Simulation summary

[DFT-PBEsol] MgHgS2 (R3m, #160), at p = 2 GPa: lowest optical phonon at the zone centre (negative if imaginary) = 37.39 cm⁻¹, mean lattice thermal conductivity at 300 K = 2.631 W/(m K), lattice thermal conductivity across the c axis at 300 K = 3.330 W/(m K), lattice thermal conductivity along the c axis at 300 K = 1.231 W/(m K), mean lattice thermal conductivity at 300 K with a single isotope of each element = 2.658 W/(m K)
[DFT-PBEsol] Sr4Mg2BiAsSb2 (Pm, #6), using the Ba4Mg2BiAsSb2 cell parameters: lowest optical phonon at the zone centre (negative if imaginary) = 39.80 cm⁻¹
[DFT-PBEsol] NbRuIrCo (Pmmm, #47), under biaxial strain of -1.6% in the (001) plane: lowest optical phonon at the zone centre (negative if imaginary) = 151.9 cm⁻¹
[PET-OMAD-S (machine-learned potential)] In2AlBSb4 (Amm2, #38): lowest optical phonon at the zone centre (negative if imaginary) = 35.63 cm⁻¹
[DFT-PBEsol] CaLaAgGa (F-43m, #216), using the CaLaCuGa cell parameters: lowest optical phonon at the zone centre (negative if imaginary) = 85.10 cm⁻¹
[GFN1-xTB (tight binding)] 3R-MoSSe (R3m), at 4 GPa (remark: doubtful: it relaxed to a cell whose proportions differ from the given one's by over 8%): lowest optical phonon at the zone centre (negative if imaginary) = 178.6 cm⁻¹
[HSE12] TlHHfF6 (P1, #1): lowest optical phonon at the zone centre (negative if imaginary) = 30.63 cm⁻¹
[MACE-MPA-0+D3(BJ) (machine-learned potential)] SrOCl (C2/m, #12), using the CaOCl cell parameters: lowest optical phonon at the zone centre (negative if imaginary) = 91.06 cm⁻¹
[r²SCAN+D3(BJ)] CO2 (Pnma), at 1 GPa: lowest optical phonon at the zone centre (negative if imaginary) = 53.59 cm⁻¹
[GAM] CsRbS (P42/mmc, #131): lowest optical phonon at the zone centre (negative if imaginary) = 24.52 cm⁻¹
[DFT-PBEsol] Sc3RuAg2 (P4/mmm, #123), -1% axial strain in the [001] direction: lowest optical phonon at the zone centre (negative if imaginary) = 78.32 cm⁻¹
[SevenNet-0 (machine-learned potential)] BaPtAu4 (Cmmm, #65), at p = 4 GPa: lowest optical phonon at the zone centre (negative if imaginary) = 26.15 cm⁻¹
[SevenNet-0 (machine-learned potential)] Al4BSb5 (R3m, #160): lowest optical phonon at the zone centre (negative if imaginary) = 31.03 cm⁻¹
[PET-OMat-S (machine-learned potential)] LiRh2Ga (Fm-3m): lowest optical phonon at the zone centre (negative if imaginary) = 156.2 cm⁻¹
[DFT-PBEsol] Ir2PtNiAl2 (P4mm, #99), using the Co2PtNiAl2 cell parameters: lowest optical phonon at the zone centre (negative if imaginary) = 108.4 cm⁻¹
[SevenNet-l3i5 (machine-learned potential)] BiYF6 (Fm-3m, #225): lowest optical phonon at the zone centre (negative if imaginary) = 40.37 cm⁻¹